First-principles data

At the rev-vdW-DF2 level, an ordered monolayer of the thiol C11H24S (R-SH → RS* + ½ H2, R = undecyl) on pristine Cu(111) (molecules packed at 4.55 per nm², 1 to a cell) (remark: this kind of calculation missed its lab check; without the metal adatoms that real thiolates bind; such tilts were far too large) shows a polar angle of the tail axis measured from the substrate normal of 38 degrees.
According to rev-vdW-DF2, an ordered monolayer of the phosphonic acid C11H25O3P (R-PO(OH)2 → RPO3H* + ½ H2, R = undecyl) on bare Mo(110) (3.58 molecules per nm², 1 per cell) (remark: this kind of calculation missed its lab check; such tilts were far too large) has a polar angle of the tail axis measured from the substrate normal of 53 degrees.
According to rev-vdW-DF2, an ordered monolayer of the silanetriol C12H12O3Si (O-H* + R-Si(OH)3 → O-Si(OH)2R* + H2O, R = biphenyl-4-yl) on β-Si$_3$N$_4$(0001) surface with 6.0 OH/nm² and 6.0 NH/nm² (molecules packed at 2 per nm², 1 to a cell) (remark: this kind of calculation missed its lab check; such tilts were far too large; the silanes aren't cross-linked) has a polar angle of the tail axis measured from the substrate normal of 61 degrees.
According to rev-vdW-DF2, an ordered monolayer of the sulfonic acid C8H18O3S (R-SO3H → RSO3* + ½ H2, R = octyl) on bare Co(0001) (3.17 molecules per nm², 1 per cell) (remark: this kind of calculation missed its lab check; such tilts were far too large) has a polar angle of the tail axis measured from the substrate normal of 51 degrees.
According to rev-vdW-DF2, an ordered monolayer of the phosphonic acid C10H6F17O3P (R-PO(OH)2 → RPO3* + H2, R = 1H,1H,2H,2H-perfluorodecyl) on pristine Ru(0001) (molecules packed at 2.65 per nm², 1 to a cell) (remark: this kind of calculation missed its lab check; such tilts were far too large) has a polar angle of the tail axis measured from the substrate normal of 47 degrees.
At the rev-vdW-DF2 level, an ordered monolayer of the carboxylic acid C11H5F17O2 (R-COOH → RCOO* + ½ H2, R = 1H,1H,2H,2H-perfluorodecyl) on pristine W(110) (molecules packed at 3.54 per nm², 1 to a cell) (remark: this kind of calculation missed its lab check; such tilts were far too large; a carboxylate has bent over, and binds through its carbon too) shows a polar angle of the tail axis measured from the substrate normal of 16 degrees.
According to rev-vdW-DF2, an ordered monolayer of the thiol C4H10S (R-SH → RS* + ½ H2, R = butyl) on pristine Ag(111) (molecules packed at 4.63 per nm², 1 to a cell) (remark: this kind of calculation missed its lab check; without the metal adatoms that real thiolates bind; such tilts were far too large) has a polar angle of the tail axis measured from the substrate normal of 43 degrees.
At the rev-vdW-DF2 level, an ordered monolayer of the sulfonic acid C8H18O3S (R-SO3H → RSO3* + H*, R = octyl, H* on a surface anion) on clean Cu$_2$O(111) surface (molecules packed at 3.23 per nm², 1 to a cell) (remark: this kind of calculation missed its lab check; such tilts were far too large; a non-stoichiometric surface may be more stable; includes a rearrangement of the surface) shows a polar angle of the tail axis measured from the substrate normal of 54 degrees.
According to rev-vdW-DF2, an ordered monolayer of the amine C10H6F17N (R-NH2 → RNH2*, R = 1H,1H,2H,2H-perfluorodecyl) on clean (001) surface of monoclinic WO$_3$ (molecules packed at 1.84 per nm², 1 to a cell) (remark: this kind of calculation missed its lab check; such tilts were far too large) has a polar angle of the tail axis measured from the substrate normal of 63 degrees.
According to rev-vdW-DF2, an ordered monolayer of the sulfonic acid C10H5F17O3S (R-SO3H → RSO3* + H*, R = 1H,1H,2H,2H-perfluorodecyl, H* on a surface anion) on clean ($\bar{1}$11) surface of monoclinic HfO$_2$ (molecules packed at 2.29 per nm², 1 to a cell) (remark: this kind of calculation missed its lab check; such tilts were far too large) has a polar angle of the tail axis measured from the substrate normal of 53 degrees.
According to rev-vdW-DF2, an ordered monolayer of the phosphonic acid C12H27O3P (R-PO(OH)2 → RPO3H* + ½ H2, R = dodecyl) on bare Au(111) (4.58 molecules per nm², 1 per cell) (remark: this kind of calculation missed its lab check; such tilts were far too large; without the herringbone reconstruction) has a polar angle of the tail axis measured from the substrate normal of 39 degrees.
At the rev-vdW-DF2 level, an ordered monolayer of the phosphonic acid C18H39O3P (R-PO(OH)2 → RPO3H* + H*, R = octadecyl, H* on a surface anion) on clean TiO$_2$ anatase (101) (molecules packed at 2.58 per nm², 1 to a cell) (remark: this kind of calculation missed its lab check; such tilts were far too large) shows a polar angle of the tail axis measured from the substrate normal of 63 degrees.
At the rev-vdW-DF2 level, an ordered monolayer of the silanetriol C12H12O3Si (O-H* + R-Si(OH)3 → O-Si(OH)2R* + H2O, R = biphenyl-4-yl) on SiO$_2$(101) (α-cristobalite, 4.9 single Si-OH/nm²) (molecules packed at 2.45 per nm², 1 to a cell) (remark: this kind of calculation missed its lab check; such tilts were far too large; the silanes aren't cross-linked) shows a polar angle of the tail axis measured from the substrate normal of 61 degrees.
According to rev-vdW-DF2, an ordered monolayer of the carboxylic acid C13H26O2 (R-COOH → RCOO* + H*, R = dodecyl, H* on a surface anion) on bare (0001)-oriented α-Al$_2$O$_3$ substrate (molecules packed at 2.56 per nm², 1 to a cell) (remark: this kind of calculation missed its lab check; such tilts were far too large) has a polar angle of the tail axis measured from the substrate normal of 61 degrees.
According to rev-vdW-DF2, an ordered monolayer of the phosphonic acid C12H27O3P (R-PO(OH)2 → RPO3H* + ½ H2, R = dodecyl) on pristine Ir(111) (molecules packed at 3.93 per nm², 1 to a cell) (remark: this kind of calculation missed its lab check; such tilts were far too large) has a polar angle of the tail axis measured from the substrate normal of 48 degrees.
According to rev-vdW-DF2, an ordered monolayer of the phosphonic acid C12H27O3P (R-PO(OH)2 → RPO3H* + ½ H2, R = dodecyl) on clean TiN(100) surface (molecules packed at 3.74 per nm², 1 to a cell) (remark: this kind of calculation missed its lab check; such tilts were far too large) has a polar angle of the tail axis measured from the substrate normal of 53 degrees.
According to rev-vdW-DF2, an ordered monolayer of the thiol C11H24S (R-SH → RS* + H*, R = undecyl, H* on a surface anion) on clean ($\bar{1}$11) surface of monoclinic ZrO$_2$ (molecules packed at 2.25 per nm², 1 to a cell) (remark: this kind of calculation missed its lab check; such tilts were far too large) has a polar angle of the tail axis measured from the substrate normal of 67 degrees.